DFT results

amorphous GaZnO_x (Ga/Zn = 1/5), Zn atom (bonded to 4 O at 1.91 to 2.09 Å), defect-free, quenched sample 5 by LAK on r2SCAN geometries (remark: such values missed their lab check; a learned potential made the glass) => ⁶⁷Zn NQCC (C_Q) -24.8 MHz
amorphous InZnO_x (In/Zn = 1/5), Zn atom (bonded to 4 O; 2.98 Å from the defect) at interstitial H (charge +1; as a hydroxyl; nearest metals Zn at 2.3 Å, Zn at 2.4 Å, Zn at 2.6 Å, Zn at 2.7 Å and Zn at 2.8 Å) by HSE06 on r2SCAN geometries (remark: such values missed their lab check; a learned potential made the glass; includes a lasting rearrangement of the glass; the sign means little, as η is near 1) => ⁶⁷Zn NQCC (C_Q) -15.8 MHz